Computed values

C (Fd-3m), Be on a lattice site next to S on a lattice site (Be_C–S_C), charge -1, spin 1/2, about Cs symmetry, nucleus: C with 4 C at 1.54 to 1.56 Å, 2.96 Å from the atom with the most spin; r2SCAN on HSE06 geometries; net spin on the atom (in its Voronoi cell) 0.011 electrons
hydroxylated wurtzite ZnO(0001), with 5.6 bridging OH per nm², band of the bend of OH bonded to three Zn (the lower in wavenumber of 2 such; one mode per cell) at the reacting site before the step O-H* + HfCl4 → O-HfCl3* + HCl, 1.1 nm² cell; r2SCAN+rVV10 (remark: not checked against measurements; the slab has an unscreened polarization field; less sure, as it couples to atoms that were held); infrared intensity (per cell, field normal to the surface) 0.0 km/mol